DFT results

Within DFT-PBEsol, Si15C (space group #38) is found to have a computed band gap of 0.0 eV. Nb2Se5 (space group I4/mmm) (at 6 GPa) was studied in AM05, where its computed band gap equals 0.0 eV. NbWTi2O8 (space group #6) ((100) plane strained biaxially by +3.6%, remaining dimensions unchanged) was studied in DFT-PBEsol, where its computed band gap equals 0.0 eV. InGaP2 (space group P3m1) was studied in DFT-HSE06, where its computed band gap equals 1.3 eV. Measurements on InGaP2 (phase not stated) find a band gap of 1.8 eV.